The (001) surface of rock-salt PbTe (Fm-3m) (9.6 Å film) was studied in HSE06@PBE, where its calculated smallest direct gap equals 1.120 eV. Experimentally, bulk PbTe (rocksalt, Fm-3m) has a smallest direct gap of 0.32 eV (300 K).
The (10-10) surface of wurtzite AlN (P63mc) (8.1 Å film) was studied in HSE06@PBE, where its calculated smallest direct gap equals 3.905 eV. Experiment gives bulk AlN (wurtzite, P63mc) a band gap of 6.23 eV (direct).